Simulation summary

compound  space group  case  theory  mean density of states in a window of roughly ±0.2 eV centred on E_F [states/eV per atom]
TaIr₃Al₂ intermetallic  P4/mmm  -  DFT-LDA  0.268
ordered Sn₀.₅Ge₀.₅Se₂  C2/m  lattice fixed to that of SnPtSe₄  revTPSS  0.290
Zr₃Fe₂Cu intermetallic  P4/mmm  -  r2SCAN meta-GGA  0.558
Ti₂TaCu₃ intermetallic  Cmmm  lattice fixed to that of Ti₂TaAl₃  DFT (PBEsol)  1.048